| formula | space group | system | functional | remark | largest shift of a host atom [Å] |
|---|---|---|---|---|---|
| Ru3PtNi3Ge4 | P3m1 | neutral O interstitial, 33-atom cell | r²SCAN | - | 2.195 |
| cubic NaSr4B3N6 | Im-3m | neutral B self-interstitial (B_i), 28-atom host supercell | r²SCAN | - | 0.808 |
| monoclinic Cu2HgSnS2Te2 | C2 | neutral Cu self-interstitial (Cu_i), 32-atom host supercell | r²SCAN | - | 0.470 |
| triclinic AlSeO4F | P-1 | neutral O self-interstitial (O_i), 28-atom host supercell | HSE | - | 0.936 |
| orthorhombic AgCo2GaF8 (silver cobalt gallium fluoride) | Cmmm | neutral H interstitial (H_i), 24-atom host supercell | r²SCAN | not the ground state | 0.611 |
| Y5Ru2Au | Fmmm | neutral Ar interstitial, 32-atom cell | r²SCAN | - | 0.415 |
| hexagonal Zr3SnTe8 (zirconium tin telluride) | P63mc | neutral Sn self-interstitial (Sn_i), 24-atom host supercell | r²SCAN | - | 0.697 |
| tetragonal intermetallic Sc2Pt9Zn | P4/mmm | neutral H interstitial (H_i), 24-atom host supercell | r²SCAN | - | 0.108 |